First-principles data

Calculations on monoclinic Pt₁₀CuAg (No. 8) with PET-MAD-S 1.6 (machine-learned potential) (remark: doubtful) yield a largest normal-mode wavenumber at the simulation cell's Brillouin-zone center of 215.4 cm-1 and a Pt₅Cu–Pt₅Ag mixing energy (Amm2 endmembers as reference) of 3.350 meV/atom.
Calculations on Zr3Ti2Pt (Cmmm) with PET-OMat-S (machine-learned potential) yield a largest normal-mode wavenumber at the simulation cell's Brillouin-zone center of 232.1 cm-1 and a Ti₅Pt–Zr₅Pt mixing energy (Cmmm endmembers as reference) of 6.126 meV/atom.